At the GGA-PBEsol level, a neutral vacancy on the magnesium sublattice (V_Mg) (15-fold site) in hexagonal Ca-Mg-Cu compound CaMg₆Cu₆ (space group P6/mmm, #191) (39-atom cell, from the pure elements) (remark: doubtful) shows a defect formation energy of 1.7 eV.
At the HSE level, a neutral vacancy on the magnesium sublattice (V_Mg) in hexagonal Mg-Cu compound MgCu₂ (space group P6₃/mmc, #194) (36-atom cell, Cu-rich) (remark: doubtful: it includes the strain energy of another functional's geometry) shows a defect formation energy of 1.3 eV.
At the HSE level, a neutral zirconium-on-lutetium antisite (Zr_Lu) (site 1 of 2) in triclinic Lu₄Zr₃O₁₂ (lutetium zirconium oxide) (space group P1̄, #2) (38-atom cell, from the pure elements) shows a defect formation energy of 2.1 eV.
According to GGA-PBEsol, a neutral O interstitial in Sc10Ga3Bi3 (space group P-62m) (32-atom cell, from the pure elements) has a defect formation energy of -5.9 eV.
According to r²SCAN, a neutral vacancy on the nitrogen sublattice (V_N) (site 3 of 3) in monoclinic Ga₆N₃P₂As (space group Pm, #6) (24-atom cell, from the pure elements) has a defect formation energy of 2.2 eV.
At the r2SCAN+rVV10 level, a neutral Mn-on-Sr antisite in SrCaMnO4 (space group I4mm) (28-atom cell, from the pure elements) shows a defect formation energy of 3.8 eV.
According to GGA-PBEsol, a neutral vacancy on the magnesium sublattice (V_Mg) in hexagonal MgHf₂C (magnesium hafnium carbide) (space group P6₃/mmc, #194) (32-atom cell, from the pure elements) has a defect formation energy of 1.9 eV.
According to GGA-PBEsol, a neutral hydrogen interstitial (Hᵢ) in tetragonal Hf-Pt-Cu compound HfPt₆Cu (space group P4/mmm, #123) (32-atom cell, from the pure elements) has a defect formation energy of 0.1 eV.
According to HSE, a neutral Cs interstitial in Cs4Ag2PBi (space group Amm2) (32-atom cell, from the pure elements) (remark: doubtful: it includes the strain energy of another functional's geometry) has a defect formation energy of 2.3 eV.
At the GGA-PBEsol level, a neutral native tin interstitial (Snᵢ) in monoclinic Ca-Ir-In-Sn compound Ca₂Ir₂InSn₃ (space group Cm, #8) (32-atom cell, from the pure elements) shows a defect formation energy of 2.7 eV.
At the LDA level, a neutral native sulfur interstitial (Sᵢ) in monoclinic ordered MoS₁.₅Te₀.₅ (space group P2/m, #10) (24-atom cell, from the pure elements) (remark: doubtful: it includes the strain energy of another functional's geometry) shows a defect formation energy of 0.4 eV.
According to SOGGA11, a neutral vacancy on the scandium sublattice (V_Sc) in cubic Sc-Co-Pd-Zn compound ScCoPdZn (space group F4̄3m, #216) (32-atom cell, from the pure elements) (remark: doubtful: it includes the strain energy of another functional's geometry) has a defect formation energy of 2.0 eV.
According to GGA-PBEsol, a neutral native potassium interstitial (Kᵢ) in trigonal K₂PdNiH₆ (potassium palladium nickel hydride) (space group P3̄m1, #164) (30-atom cell, from the pure elements) has a defect formation energy of 0.8 eV.
According to PET-OMat-S (machine-learned potential), a neutral Te vacancy in BaTe (space group Pm-3m) (32-atom cell, Ba-rich) has a defect formation energy of -0.1 eV.
At the HSE level, a neutral Mg interstitial in MgAuF5 (space group P-1) (28-atom cell, from the pure elements) (remark: doubtful: it includes the strain energy of another functional's geometry) shows a defect formation energy of -5.3 eV.
According to r²SCAN, a neutral vacancy on the arsenic sublattice (V_As) (site 3 of 4) in trigonal ordered InP₀.₅As₀.₅ (space group P3m1, #156) (48-atom cell, from the pure elements) (remark: doubtful) has a defect formation energy of 2.9 eV.
According to r²SCAN, a neutral vacancy on the gallium sublattice (V_Ga) (site 3 of 3) in tetragonal Y-Ir-Pd-Ga compound Y₂IrPd₃Ga₄ (space group P4̄m2, #115) (30-atom cell, from the pure elements) has a defect formation energy of 2.0 eV.
At the LDA level, a neutral gallium-on-indium antisite (Ga_In) (site 1 of 4) in trigonal ordered In₀.₅Ga₀.₅Se₀.₇₅Te₀.₂₅ (space group P3m1, #156) (48-atom cell, from the pure elements) (remark: doubtful: it includes the strain energy of another functional's geometry) shows a defect formation energy of -0.1 eV.
According to SevenNet-0+D3(BJ) (machine-learned potential), a neutral Zn-on-Mg antisite (next to 1 S and 3 Te) in Mg2Zn5STe6 (space group R3m) (42-atom cell, from the pure elements) has a defect formation energy of 0.9 eV.
According to GGA-PBEsol, a neutral scandium-on-indium antisite (Sc_In) in monoclinic ordered Sc₀.₅In₀.₅N (space group C2/c, #15) (32-atom cell, from the pure elements) has a defect formation energy of -4.5 eV.
At the HSE level, a neutral native platinum interstitial (Ptᵢ) in monoclinic SnPt₃Se₈ (tin platinum selenide) (space group C2/m, #12) (24-atom cell, from the pure elements) (remark: doubtful: it includes the strain energy of another functional's geometry) shows a defect formation energy of 1.0 eV.
At the r²SCAN level, a neutral vacancy on the chromium sublattice (V_Cr) (site 1 of 2) in trigonal Cr₂TiW₂N₅ (chromium titanium tungsten nitride) (space group P3m1, #156) (40-atom cell, from the pure elements) (remark: doubtful: the cells may be in different spin or electronic states, so their differences needn't come from the stated change) shows a defect formation energy of -3.8 eV.
At the r²SCAN level, a neutral tellurium-on-manganese antisite (Te_Mn) in a sheet of TaMnTe₂ (tantalum manganese telluride) (32-atom cell, from the pure elements) (remark: doubtful: it includes the strain energy of another functional's geometry) shows a defect formation energy of 2.0 eV.
At the PET-OMat-S (machine-learned potential) level, a neutral Fe vacancy (13-fold site) in Fe6BGe2 (space group P-62m) (27-atom cell, from the pure elements) shows a defect formation energy of 0.8 eV.
According to HSE, a neutral indium-on-arsenic antisite (In_As) (next to 2 Al and 2 In) in tetragonal ordered In₀.₇₅Al₀.₂₅As (space group P4̄m2, #115) (32-atom cell, from the pure elements) (remark: doubtful: it includes the strain energy of another functional's geometry) has a defect formation energy of 3.0 eV.
At the rev-vdW-DF2 level, a neutral Pt-on-Se antisite (site 2 of 3) in Pt5S5Se3Te2 (space group P3m1) (45-atom cell, from the pure elements) (remark: doubtful: it includes the strain energy of another functional's geometry) shows a defect formation energy of 1.0 eV.
According to r²SCAN, a neutral vacancy on the copper sublattice (V_Cu) in tetragonal SrCuAs (strontium copper arsenide) (space group I4₁md, #109) (54-atom cell, from the pure elements) has a defect formation energy of 0.2 eV.
According to MACE-MPA-0 (machine-learned potential), a neutral O interstitial in Ge2STe (space group Cc) (32-atom cell, from the pure elements) has a defect formation energy of -1.5 eV.
According to vdW-DF2, a neutral native titanium interstitial (Tiᵢ) in orthorhombic KTi₂F₇ (potassium titanium fluoride) (space group Cmmm, #65) (30-atom cell, from the pure elements) (remark: doubtful: it includes the strain energy of another functional's geometry) has a defect formation energy of 2.2 eV.
At the LDA level, a neutral vacancy on the lead sublattice (V_Pb) in orthorhombic InPb₂I₅ (indium lead iodide) (space group Fmmm, #69) (32-atom cell, from the pure elements) shows a defect formation energy of 2.7 eV.
At the GGA-PBEsol level, a neutral Co-on-U antisite in UCoAs2 (space group P4/nmm) (32-atom cell, from the pure elements) (remark: doubtful) shows a defect formation energy of 2.7 eV.
At the r2SCAN+D3(BJ) level, a neutral oxygen interstitial (Oᵢ) in orthorhombic CsRbPdSe₂ (cesium rubidium palladium selenide) (space group Imm2, #44) (35-atom cell, from the pure elements) shows a defect formation energy of -1.1 eV.